Y3Cu8MgO16 (space group No. 1), element: Mg by harmonic phonons (r²SCAN+U, with PBEsol+U's Born charges) -> 1D u_rms(Mg) at 0 K (r2SCAN+U) 0.0608 Å, 1D u_rms(Mg) at 298 K (r2SCAN+U) 0.099 Å